Computed values

Calculations on O-site N near the a-SiO$_2$/a-InGaZnO$_4$ interface (1.3 Å into the amorphous InGaZnO4 from interface 1, at a site bonded to 1 Ga + 2 In) with hybrid DFT (HSE06) (remark: one site in one model; one charge is only metastable; the glass itself may hold the carrier; includes a wider rearrangement of the stack; not converged with the cell's size; an unsure charge correction; this method missed its lab check) yield an ε(+4/+3) − E$_{VBM}$, a-InGaZnO$_4$ of 2.68 eV, an energy from the +4/+3 transition level up to the amorphous InGaZnO$_4$ CBM of -0.06 eV, an ε(+4/+3) − E$_{VBM}$, a-SiO$_2$ of 3.06 eV and an energy from the +4/+3 transition level up to the amorphous SiO$_2$ CBM of 4.41 eV. Calculations on O-site N near the a-Al$_2$O$_3$/a-InGaZnO$_4$ interface (2.5 Å into the amorphous InGaZnO4 from interface 1) with HISS (remark: one site in one model; one charge is only metastable; the glass itself may hold the carrier; includes a wider rearrangement of the stack; its depth differs with its charge; the same calculation in HSE06 missed its lab check) yield an ε(+4/+3) − E$_{VBM}$, a-InGaZnO$_4$ of 3.97 eV.